First-principles data

LuMnRh2 (Pmmm) by DFT (r2SCAN) -> magnetic moment 0.00 μB per atom
B4InMn2W (Pmmm) by DFT (PBEsol) -> magnetic moment 0.30 μB per atom